- near-interface Ga dangling bond (three N neighbours) with an extra H, Si3N4 on polar-face GaN, distance from interface 1 0.6 Å, within GaN, (0001) Ga-face in contact with Si3N4: HSE06 (remark: one site in one model; a lower structure may be missing; not checked against measurements) binding energy (positive if bound) relative to a free H atom (Fermi level at mid-gap of GaN) 2.37 eV
- substitutional B on the C site with added H near the SiO2/4H-SiC{0001} interface, 3.8 Å inside 4H-SiC from interface 1, SiO2/4H-SiC on the (0001) Si face: HISS (remark: one site in one model; the passivant doesn't stay bonded at the defect; not checked against measurements) binding energy (positive if bound) relative to a free H atom (Fermi level at the CBM of 4H-SiC) 0.83 eV